Computed values

When alpha-PbO2-type tin dioxide (applied [010]–[100] shear of +5.4%) is calculated with DFT-r2SCAN, the static k value is 12. Experiment gives unstrained SnO2 (cassiterite, P42/mnm) a static permittivity of 14 (natural mineral, dielectric-liquid separation method).
We ran r²SCAN+D3(BJ) on Ga2O3 (gallium(III) oxide) (Ia-3) (P = 6 GPa) and found that its minimum optical phonon frequency ω_min at the Γ point (imaginary modes negative) is 149.9 cm-1, its mean electronic dielectric constant ε∞ is 3.845, its static refractive index n(0) averaged over directions is 1.961 and its optical birefringence (extraordinary minus ordinary) is 0.000. Experiment gives Ga2O3 (C2/m) at ambient pressure an electronic permittivity of 3.7 (square of refractive index) and a refractive index of 1.93.
When intermetallic Sc3LaAl8 (P3m1) is calculated with DFT-r2SCAN, the phonon-limited in-plane resistivity ρab at 300 K is 32.88 μΩ-cm, the phonon-limited resistivity along the c axis at 300 K is 30.12 μΩ-cm, the electron-phonon mass enhancement parameter λ is 0.335 and the electron mean free path λ (300 K) is 6.290 nm.
We ran DFT-HSE06 on intermetallic Pt6AuMn (Fm-3m) (remark: not the ground state) and found that its mean atomic volume is 15 Å3/atom.